Computed values

Task: estimate the r2SCAN ΔSCF on r2SCAN+rVV10 geometries result for a C atom (bonded to H and 2 C, and to Ru of the surface; one of 2 alike) of intact adsorbed Mo(C6H6)2 on bare (0001)-oriented ruthenium surface (adsorbed at a surface density of 0.99 × 10¹⁴ per cm²) (remark: not checked against measurements; partly dissociated, with a bond stretched by over 18%; at best metastable, as a reacted form is lower).
Answer: core-level C 1s binding-energy shift (relative to C bonded to H, 2 C and Mo in gaseous Mo(C6H6)2, after adding the adsorbate-free surface's work function) -0.48 eV, initial-state part of the C 1s shift (relative to C bonded to H, 2 C and Mo in gaseous Mo(C6H6)2, after adding the adsorbate-free surface's work function) 2.01 eV and final-state (screening) part of the C 1s shift (relative to C bonded to H, 2 C and Mo in gaseous Mo(C6H6)2, after adding the adsorbate-free surface's work function) -2.49 eV

Task: estimate the HISS result for an O vacancy with 2 N in place of 2 O beside it near the interface of amorphous HfO2 on amorphous InGa3Zn2O8 (0.7 Å into the amorphous InGa3Zn2O8 from interface 1) (remark: one site in one model; one charge is only metastable; the defect moves or rebonds away from this site; includes a wider rearrangement of the stack; the same calculation in HSE06 missed its lab check).
Answer: 0/-1 trap level above the valence band edge of amorphous InGa3Zn2O8 6.96 eV and 0/-2 trap level above the valence band edge of amorphous InGa3Zn2O8 5.19 eV

Q: What does transition-state theory on optB88-vdW//r2SCAN+rVV10 give for the reaction HfCl4 → HfCl3* + Cl* at a full inhibitor layer of pyridine (bound by pyridine → C5H4N* + ½ H2; 4.7 per nm²), less one molecule per cell, on W (110), bare (1.48 nm² periodic slab, gas held at 10 Pa) (remark: not checked against measurements; a higher saddle may lie on the way; the inhibitors move aside, over an unknown barrier; with estimated vibrations)?
A: The Arrhenius activation energy E_a with the adsorbed state as initial state, T = 250 °C is 1.57 eV, the log10 of the rate constant from the adsorbed state in s⁻¹ at 250 °C is -2.1, the log10 of the back-reaction rate constant in s⁻¹ at 250 °C is 10.8 and the log₁₀ of the forward reaction rate per surface site (s⁻¹) at 250 °C, back reaction ignored is -2.1.

Q: What does RPBE + dilute-defect thermodynamics give for interstitial Cu in CuAl2 (I4/mcm) (remark: not checked against measurements)?
A: The low-temperature effective formation energy at exact stoichiometry is 0.98 eV.

Q: What does LAK give for cubic Laves phase LaNi2 (structure optimized with r2SCAN)?
A: The product of bulk resistivity and electron mean free path, ρ₀λ, for constant mean free path is 16.4 ×10⁻¹⁶ Ω m².

Task: estimate the RPBE//rev-vdW-DF2 result for NHN on the N/Ti-terminated (100) surface of TiN (remark: the same calculation in rev-vdW-DF2 missed its lab check).
Answer: formation energy w.r.t. NH3(g) + H2(g) 2.50 eV

Task: estimate the PBEsol ΔSCF on HSE06 geometries result for a C atom (bonded to 1 H at 1.09 Å and 3 Si at 1.98 to 2.01 Å; 4.8 Å from the defect's centre; 0.5 Å into the amorphous SiO2 from the interface at the Si face (0001) of 4H-SiC) at interstitial H (charge -1; 5.3 Å into the amorphous SiO2 from the interface at the Si face (0001) of 4H-SiC) in a stack of SiO2 (nitrided) on SiC (4H polytype, polar planes) (remark: atoms' shifts narrowly missed their lab check; one small model of the interface; atoms move off their sites; includes this model's interface dipole).
Answer: C 1s core-level shift relative to the mean binding energy inside defect-free 4H-SiC 0.14 eV, initial-state part of ΔE_B(C 1s) w.r.t. the mean E_B of interior sites in 4H-SiC with the defect absent 0.31 eV and final-state term of ΔBE(C 1s) vs. avg. BE inside defect-free 4H-SiC -0.17 eV

Q: What does r2SCAN-D4/SMD//B3LYP-D4 give for the aqueous cleavage of the Si-O bond of Si(OSi(OH)3)F2-OSi(OH)3 (a cluster model of SiO2) by H3PO4 (3 further explicit waters, etchant at 1 mol/L, associative path) (remark: this method missed its lab check)?
A: The Gibbs free energy of activation ΔG‡ at 25 °C for the greatest climb from the reactants or any previously reached minimum is 35.4 kJ mol⁻¹ and the lg(k/s⁻¹) per bond from Eyring theory at 25 °C and c(etchant) = 1 mol/L is 6.6.

Q: What does HSE06 ΔSCF on r2SCAN geometries give for a Ga atom (with a share of the trapped electrons; neighbours O at 1.86, 1.89 and 1.94 Å; nearest metal In at 2.71 Å; 1.7 Å from the defect) at an O vacancy (charge 0; the missing O was bonded to 3 In and 1 Ga; nearest metals In at 1.7 Å, Ga at 1.7 Å, In at 2.6 Å, In at 2.8 Å and In at 3.5 Å) in amorphous indium gallium zinc oxide with an atomic ratio of In:Ga:Zn = 3:1:1 (remark: not checked against measurements; a learned potential made the glass)?
A: The Ga 2p BE shift vs. mean Ga BE of the defect-free film is -0.49 eV.

Task: estimate the DD-r2SCAN result for Sb_Ga in InGaZnO4 (P2/m) (ordered cation arrangement, most stable geometry at each charge q) (remark: not checked against measurements).
Answer: transition level ε(+2/0) measured from the VBM 3.26 eV, pressure derivative of the (+2/0) level position above the valence-band maximum 0 meV/GPa and pressure derivative of the (+2/0) level depth below the conduction-band minimum 23 meV/GPa

Task: estimate the PBEsol on r2SCAN geometries result for Y_Rh at the (111) intrinsic stacking fault in Rh (Fm-3m) (remark: not checked against measurements).
Answer: segregation energy at the site closest to the fault plane (negative = bound) -0.228 eV

Task: estimate the r2SCAN + T-matrix and Boltzmann transport result for Li_C in 4H-SiC (P6_3mc) (4H crystal, defect of charge -1, Li shifted off the k-type C site as in a vacancy-interstitial complex, carrier-phonon scattering omitted, orientation-averaged) (remark: this method missed its lab check on dopants that give free carriers; the defect's scattering is probably a little low).
Answer: κ_L at room temperature with 1 × 10¹⁷ defects/cm³ 428 W/m·K, phononic thermal conductivity at room temperature with 1 × 10¹⁸ defects per cubic centimeter 418 W/m·K, lattice thermal conductivity at room temperature for a defect concentration of 1 × 10¹⁹ cm⁻³ 354 W/m·K and lattice contribution to the thermal conductivity at room temperature with 1 × 10²⁰ defects per cm³ 201 W/m·K

Q: What does ωB97M-V/SMD//B3LYP-D4 with no outer waters give for [Fe(C5H7O2)(H2O)4]+ in water (octahedral, quintet, ligand bound by 2 carbonyl O; ligand, in any protonation state: acetylacetonate)?
A: The Fe partial atomic charge (IAO) is 1.42 e, the intrinsic atomic orbital charge on the acetylacetonate ligand is -0.74 e, the IAO charge per coordinated H2O (avg.) is 0.08 e, the charge of the most positive hydrogen atom in the intrinsic atomic orbital basis is 0.432 e and the N_α − N_β on Fe is 3.77.

Task: estimate the RPBE//rev-vdW-DF2 result for SiI3CH3 adsorbed on Si-terminated ZrSi2(021) (axes c < a < b) (remark: the same calculation in rev-vdW-DF2 missed its lab check).
Answer: ΔE_ads (negative for stable adsorption) 0.60 eV and formation energy (gas-phase reference states: CH4, SiH4, HI, H2) -0.98 eV

Task: estimate the r2SCAN result for H interstitial in 1:2:1 (In:Ga:Zn) amorphous In-Ga-Zn oxide (H in a hydroxyl, charge state q = -1, hydroxyl O attached to Zn at 1.91 Å and to Ga at 2.02 Å, next O 2.48 Å from this H) (remark: a learned potential made the glass; this method's wavenumbers just missed their lab check).
Answer: calculated harmonic O-H stretch frequency 3724 1/cm, O–H bond length 0.967 Å and H Bader charge 0.54 e

Task: estimate the rev-vdW-DF2 result for the band of the antisymmetric deformation of CH3 bonded to Si (2 modes per cell) at the reacting site before the step SiH2CH3* → SiH* + CH4(g) (at two bonded surface atoms (Si-SiH2CH3 and Si-H)) on otherwise H-terminated Si(110) (cell area 1.3 nm²) (remark: not checked against measurements).
Answer: surface-normal component of the infrared intensity per cell 1.1 km/mol

Task: estimate the PBEsol result for BAs (F-43m) (in tension along [100], other stresses relaxed) (remark: the same calculation in r2SCAN missed its lab check).
Answer: ideal tensile strength (first maximum of the true stress) 50.8 GPa

Q: What does PBEsol give for the band of the umbrella of SiH3 bonded to O (one mode per cell) at the reacting site before the step O-SiH3* + H2O → O-SiH2(OH)* + H2 (earlier: SiH3(NiPr2) binds at O-H and loses NiPr2 as HNiPr2) on OH-terminated α-cristobalite SiO2(101) with 4.9 single Si-OH groups per nm² (cell area 1.6 nm²) (remark: not checked against measurements; rough, from few k-points)?
A: The total in-plane IR intensity per cell (both components added) is 33 km/mol.

Q: What does B2GP-PLYP-D3(BJ)//ωB97X-D3(BJ) give for the gas-phase dissociative ionization e⁻ + AlH2(tBu) → AlH(tBu)⁺ + H + 2 e⁻ (remark: not checked against measurements)?
A: The reaction threshold energy from thermochemistry at 0 K is 9.82 eV.

Task: estimate the HSE06 on r2SCAN geometries result for an O atom (bonded to 2 In and 2 Zn; 3.93 Å from the defect) at interstitial H (charge +1; as a hydroxyl; nearest metals Ga at 2.4 Å, Zn at 2.5 Å, Ga at 3.2 Å, In at 3.3 Å and In at 3.6 Å) in amorphous indium gallium zinc oxide with an atomic ratio of In:Ga:Zn = 1:1:2 (remark: such values missed their lab check; a learned potential made the glass).
Answer: ¹⁷O quadrupolar coupling constant C_Q 3.33 MHz

Task: estimate the r2SCAN+rVV10 result for fluorinated bixbyite In2O3(111), with 3.4 bridging F per nm², after replacing 1.7 O per nm² by 2 F each (1.78 nm² cell).
Answer: change in the vacuum level from the unmodified surface, with potentials aligned deep in the slab 0.23 eV

Task: estimate the rev-vdW-DF2//r2SCAN+rVV10 result for the removal of one surface atom as H2O(g) on rearranged form of amorphous Al2O3 with OH, after adsorbing 3.6 HCl per nm² (1.11 nm² cell) (remark: not checked against measurements; a rebuilt layer, which a real surface needn't reach; an upper bound; one patch of a glass that a learned potential made).
Answer: ΔE_removal at the most favorable site found, with any ligands drawn from the surface 1.11 eV

Task: estimate the DD-RSH-CAM result for interstitial H in β-Ga2O3 (C2/m).
Answer: distance between H and its nearest neighbor O in the +1 charge state 1.07 Å and distance between H and its nearest neighbor Ga in the -1 charge state 1.69 Å

Q: What does harmonic transition-state theory on RPBE//rev-vdW-DF2 give for Ni(CO)4* dissociation to Ni(CO)3* + CO* on Ni-precovered NiAl(110) (Al/Ni termination, 22.4 Ni adatoms nm⁻²) (surface cell area 0.94 nm²) (remark: may be too fast, as any rise to the separated fragments isn't counted)?
A: The log10 of the reactive sticking coefficient at 300 °C is 0.0.